Hf$_{2}$S$_{2}$SeTe (P3m1, trigonal), SL with (m, n) = (2, 2) by PBE+D3(BJ) => volume 24 Å³ per atom
BaO$_{4}$Sr (Pmmn, orthorhombic), SL with (m, n) = (2, 2) by PBE+D3 => volume 16 Å³ per atom